an antiparallel bilayer of CdI2-type ZnBr2 on GaSe in AbbA CbA stacking, sites lettered from the bottom, anions in capitals, strained to a common lattice | optB86b-vdW (remark: not checked against measurements; sensitive to the choice of valence shells) | energy relative to AbbA BaC stacking -1.58 meV per unit cell | interlayer spacing between the facing atomic planes 3.240 Å